Computed values

Task: estimate the PBEsol result for the (0001) surface of ScFe6Ge4 (R-3m) (19.6 Å film) (remark: not the ground state).
Answer: work function 4.90 eV

Task: estimate the PBEsol result for an YNiGe2(100) slab (Cmcm, #63) (10.1 Å film).
Answer: work function 4.13 eV

Task: estimate the PBEsol result for a TiRh5Zn2(100) slab (I4/mmm, #139) (7.8 Å film).
Answer: work function 4.86 eV

Q: What does HSE06 give for a (100) film of HfZrCoAs (about 10 Å thick (on the ordered crystal's own axes), with P for the outermost As) (remark: doubtful)?
A: The work function is 4.16 eV.